First-principles data

| Compound | Space group | System | Method | Remark | ²⁷Al isotropic hyperfine coupling constant [MHz] | ²⁷Al dipolar hyperfine coupling b (A_∥ = a_iso + 2b) [MHz] |
|---|---|---|---|---|---|---|
| wurtzite aluminium nitride | - | gallium on the aluminum site neighboring sulfur on the nitrogen site, charge 0, spin 1/2, about Cs symmetry, nucleus: Al with 4 N at 1.89 to 1.92 Å, 2.64 Å from the atom with the most spin, mean of 2 alike | PBEsol on HSE06 geometries | the isotropic part lacks core polarization | 5.06 | 4.92 |
| alpha-aluminum(III) oxide | No. 167 | calcium on the aluminum site neighboring a hydrogen interstitial, charge +1, spin 1/2, about C1 symmetry, nucleus: Al with 6 O at 1.79 to 2.03 Å, 2.01 Å from the atom with the most spin | hybrid DFT (HSE06) | the isotropic part lacks core polarization | -13.4 | 0.62 |